DFT results

| Crystal | Case | Method | Remark | Result |
|---|---|---|---|---|
| a-Si₃N₄ with 4.3 NH₂/nm² and 4.3 NH/nm² | reaction N-H* + BCl3 → N-BCl2* + HCl, cell footprint 1.16 nm² | HSE06-D3(BJ)//r2SCAN+rVV10 | r2SCAN+rVV10 missed its lab check on barriers; its edge-sharing tetrahedra may be unusually reactive; one patch of a glass that a learned potential made; the slab has a lower form | ΔETS (vs. separated reactants) -1.43 eV |
| amorphous Al₂O₃ surface with an OH density of 7.2 nm⁻² | reaction Mo(CO)6 → Mo(CO)5* + CO at a full inhibitor layer of hexanethiol (bound by HexSH + OH* → C6H13S* + H2O; 4.5 per nm²), cell footprint 1.11 nm² | rev-vdW-DF2//r2SCAN+rVV10 | not checked against measurements; from a constrained structure, not a true saddle; one patch of a glass that a learned potential made; the slab has a lower form | ΔETS (vs. separated reactants) 4.82 eV; ΔE‡ (from the adsorbed state) 5.19 eV |
| clean Cu(111) surface | reaction [C5H7O2]* + Hf(MeCp)2Me(OMe) → Me* + [C5H7O2]Hf(MeCp)2(OMe)* (Hf(MeCp)2Me(OMe) = methoxo(methyl)bis(methylcyclopentadienyl)hafnium) at a full inhibitor layer of acetylacetone (enol) (bound by Hacac → C5H7O2* + ½ H2; 2.7 per nm²), cell footprint 1.48 nm² | rev-vdW-DF2//r2SCAN+rVV10 | not checked against measurements; from a constrained structure, not a true saddle; the true top may be higher | ΔETS (vs. separated reactants) 0.62 eV; ΔE‡ (from the adsorbed state) 1.15 eV |
| amorphous SiO₂ surface with an OH density of 4.1 nm⁻² | reaction O-H* + RuO4 → O-RuO3(OH)* at a full inhibitor layer of HCOOH (bound by HCOOH + OH* → CHO2* + H2O; 4.1 per nm²), less one molecule per cell,, cell footprint 1.45 nm² | optB88-vdW//r2SCAN+rVV10 | not checked against measurements; one patch of a glass that a learned potential made; the slab has a lower form | ΔETS (vs. separated reactants) 1.01 eV; ΔE‡ (from the adsorbed state) 1.76 eV; inhibitor-induced shift in transition-state energy (inhibited minus uninhibited surface, each at its best site) 0.48 eV; reaction energy from the separated reactants to the adsorbed products 0.84 eV |
| clean W(110) surface | reaction HfCp(NMe2)3 → Hf(C5H5)(NMe2)2* + NMe2* (HfCp(NMe2)3 = (cyclopentadienyl)tris(dimethylamido)hafnium) at a full inhibitor layer of trimethylamine (bound by NMe3 → C3H8N* + ½ H2; 3.4 per nm²), cell footprint 1.48 nm² | optB88-vdW//r2SCAN+rVV10 | not checked against measurements; from a constrained structure, not a true saddle | ΔETS (vs. separated reactants) 3.17 eV; ΔE‡ (from the adsorbed state) 4.04 eV; inhibitor-induced shift in transition-state energy (inhibited minus uninhibited surface, each at its best site) 5.40 eV |
| bare Ru(0001) | reaction [C2H3O2]* + HfCl4 → Cl* + [C2H3O2]HfCl3* at a full inhibitor layer of acetic acid (bound by AcOH → C2H3O2* + ½ H2; 7.6 per nm²), less one molecule per cell,, 1.57 nm² cell | rev-vdW-DF2//r2SCAN+rVV10 | not checked against measurements; a higher saddle may lie on the way | ΔETS (vs. separated reactants) -0.28 eV; ΔE‡ (from the adsorbed state) 0.54 eV |
| TiN(100) (clean surface) | reaction MoCl5 → MoCl4* + Cl* at a full inhibitor layer of acetylacetone (enol) (bound by Hacac → C5H7O2* + ½ H2; 3.4 per nm²), less one molecule per cell,, cell footprint 1.78 nm² | optB88-vdW//r2SCAN+rVV10 | not checked against measurements; an unconfirmed saddle | ΔETS (vs. separated reactants) -2.62 eV; ΔE‡ (from the adsorbed state) 0.34 eV; inhibitor-induced shift in transition-state energy (inhibited minus uninhibited surface, each at its best site) 2.45 eV |
| amorphous HfO₂ surface with an OH density of 6.7 nm⁻² | reaction [C4H10O3P]H* + Hf(NEtMe)4 → [C4H10O3P]Hf(NEtMe)3* + HNEtMe (Hf(NEtMe)4 = tetrakis(ethylmethylamido)hafnium) at a full inhibitor layer of butylphosphonic acid (bound by BuPO3H2 + OH* → PC4H10O3* + H2O; 3.3 per nm²), cell footprint 1.19 nm² | r2SCAN+rVV10 | not checked against measurements; from a constrained structure, not a true saddle; one patch of a glass that a learned potential made | ΔETS (vs. separated reactants) -0.28 eV; ΔE‡ (from the adsorbed state) 0.51 eV |
| clean Mo(110) surface | reaction [O]* + MoCl5 → Cl* + [O]MoCl4 at a full inhibitor layer of CF3COOH (bound by CF3COOH → C2OF3* + O* + ½ H2; 3.9 per nm²), cell footprint 1.54 nm² | rev-vdW-DF2//r2SCAN+rVV10 | not checked against measurements | ΔETS (vs. separated reactants) 0.01 eV; ΔE‡ (from the adsorbed state) 0.57 eV; reaction energy from the separated reactants to the adsorbed products -0.12 eV; overall energy change of reaction from isolated reactants to isolated products 0.34 eV |
| amorphous TiO₂ surface with an OH density of 4.1 nm⁻² | reaction [C2H5O]* + Ru(tmm)(CO)3 → [C2H5O]Ru(tmm)(CO)2* + CO (Ru(tmm)(CO)3 = tricarbonyl(trimethylenemethane)ruthenium) at a full inhibitor layer of ethanol (bound by EtOH + OH* → C2H5O* + H2O; 4.1 per nm²), less one molecule per cell,, cell footprint 1.46 nm² | HSE06-D3(BJ)//r2SCAN+rVV10 | not checked against measurements; an unconfirmed saddle; one patch of a glass that a learned potential made | ΔETS (vs. separated reactants) 1.05 eV; ΔE‡ (from the adsorbed state) 1.80 eV |